ordered Cd0.5Zn0.5Cl2, free-standing 2D crystal; DFT (LDA) (remark: doubtful); reciprocal of the direction-averaged inverse hole effective mass 0.925 m₀
rhombohedral ZnMgSi2O6 (R3); DFT-PBEsol (remark: doubtful); reciprocal of the direction-averaged inverse hole effective mass 2.093 m₀
SnSi2Ge3 (Cc); DFT-PBEsol; reciprocal of the direction-averaged inverse hole effective mass 0.097 m₀
monoclinic titanium tetrachloride (TiCl4) (P2/c), keeping the ZrCl4 lattice; PBE+D3(BJ) (remark: doubtful); reciprocal of the direction-averaged inverse hole effective mass 3.237 m₀
MgCd2ZnS4 (P3m1); revPBE; reciprocal of the direction-averaged inverse hole effective mass 0.489 m₀
Cd4HgS5 (I-4m2), +3% shear strain between [100] and [001]; DFT-PBE; reciprocal of the direction-averaged inverse hole effective mass 0.258 m₀; strain energy per atom 1.875 meV per atom; shearing stress 0.759 GPa
Zn6SSe5 (P3m1); DFT-PBE; reciprocal of the direction-averaged inverse hole effective mass 0.288 m₀
orthorhombic lead hafnium titanium oxide Pb2HfTiO6 (Pmm2), -2% uniaxial strain parallel to [010]; DFT-PBEsol; reciprocal of the direction-averaged inverse hole effective mass 0.471 m₀; strain energy per atom 3.605 meV per atom; stress along the uniaxial loading direction (positive for tension) -4.155 GPa
rhombohedral calcium lead selenide CaPbSe2 (R-3m); DFT (LDA); reciprocal of the direction-averaged inverse hole effective mass 0.241 m₀; modulus of rigidity (Hill average) 32.98 GPa; isotropic Young's modulus in the Voigt–Reuss–Hill (VRH) scheme 83.22 GPa; c11 97.44 GPa; c12 29.90 GPa
Sc3GaAlN5 (R3m); r²SCAN+rVV10; reciprocal of the direction-averaged inverse hole effective mass 0.668 m₀
monoclinic Mg4GeSnO8 (P2/m); DFT-PBEsol; reciprocal of the direction-averaged inverse hole effective mass 1.704 m₀; modulus of rigidity (Hill average) 90.70 GPa; isotropic Young's modulus in the Voigt–Reuss–Hill (VRH) scheme 224.6 GPa; isotropic Poisson ratio (VRH) 0.238; polycrystalline longitudinal elastic wave velocity vl 7.472 km s⁻¹
rhombohedral LaN3O6 (R3m); DFT-PBEsol; reciprocal of the direction-averaged inverse hole effective mass 2.669 m₀
RbAu3Se2 (P-3m1); LDA+SOC; reciprocal of the direction-averaged inverse hole effective mass 0.361 m₀
trigonal gallium aluminum nitride Ga2AlN3 (P3m1); DFT (LDA); reciprocal of the direction-averaged inverse hole effective mass 0.450 m₀
cubic perovskite cesium magnesium fluoride, -3% uniaxial strain parallel to [111]; DFT-r2SCAN; reciprocal of the direction-averaged inverse hole effective mass 1.202 m₀
AsNbO4 (Pna21), +0.8% uniaxial strain along [001]; GLLB-SC (remark: doubtful); reciprocal of the direction-averaged inverse hole effective mass 5.098 m₀
tetragonal cesium rubidium manganese chloride CsRbMnCl4 (I4mm), moments aligned ferromagnetically; DFT-r2SCAN; reciprocal of the direction-averaged inverse hole effective mass 0.687 m₀; max. atomic spin moment ms 4.555 Bohr magnetons
trigonal indium gallium phosphide In5GaP6 (P3m1), -0.75% uniaxial strain parallel to [0001]; SCAN; reciprocal of the direction-averaged inverse hole effective mass 0.189 m₀
ScGaAl2N4 (Pm); DFT (LDA) (remark: doubtful); reciprocal of the direction-averaged inverse hole effective mass 1.512 m₀
InAlSb2 (P-4m2), +2.4% uniaxial strain along [001], other dimensions held; DFT-r2SCAN; reciprocal of the direction-averaged inverse hole effective mass 0.106 m₀; strain energy per atom 4.194 meV per atom; stress along the uniaxial loading direction (positive for tension) 1.725 GPa
wurtzite gallium phosphide, (0001) in-plane biaxial strain of +1.5%, no out-of-plane cell relaxation; DFT (LDA); reciprocal of the direction-averaged inverse hole effective mass 0.237 m₀; strain energy per atom 6.052 meV per atom; direction-averaged in-plane stress σip (positive for tension) 3.213 GPa; vs measured: unstrained GaP (F-43m): hole mass = 0.6 m_e (weighted average)
hexagonal GaBP2 (P-6m2); r²SCAN+SOC (remark: doubtful); reciprocal of the direction-averaged inverse hole effective mass 0.686 m₀
orthorhombic SiS2 (Ibam), at 4 GPa; DFT-r2SCAN; reciprocal of the direction-averaged inverse hole effective mass 1.002 m₀
trigonal Al4TeSeS2 (P3m1); PBE+D3(BJ); reciprocal of the direction-averaged inverse hole effective mass 0.302 m₀; modulus of rigidity (Hill average) 19.30 GPa; isotropic Young's modulus in the Voigt–Reuss–Hill (VRH) scheme 47.93 GPa; c11 95.59 GPa; c12 25.40 GPa
rhombohedral InAsNi2O6 (R3); DFT-PBEsol (remark: doubtful: the gap is so narrow that the bands may be inverted); reciprocal of the direction-averaged inverse hole effective mass 2.617 m₀
YAlN2 (R-3m); DFT-PBE; reciprocal of the direction-averaged inverse hole effective mass 0.454 m₀
orthorhombic Zn4SSeTe2 (Amm2); PBEsol+U; reciprocal of the direction-averaged inverse hole effective mass 0.248 m₀
triclinic MoTe4Br (P-1), 2 GPa; DFT-PBE (remark: doubtful); reciprocal of the direction-averaged inverse hole effective mass 0.684 m₀
SnZrSe4 (I-4); GLLB-SC; reciprocal of the direction-averaged inverse hole effective mass 0.932 m₀
HfZr2TiO8 (Pm); DFT-PBEsol (remark: doubtful); reciprocal of the direction-averaged inverse hole effective mass 1.570 m₀
α-BeCl2 (Ibam); PBEsol+D3; reciprocal of the direction-averaged inverse hole effective mass 3.038 m₀
orthorhombic ordered W0.25Mo0.75Te2 (Imm2), +0.5% uniaxial strain parallel to [100]; rev-vdW-DF2; reciprocal of the direction-averaged inverse hole effective mass 1.487 m₀; strain energy per atom 0.212 meV per atom; stress along the uniaxial loading direction (positive for tension) 0.582 GPa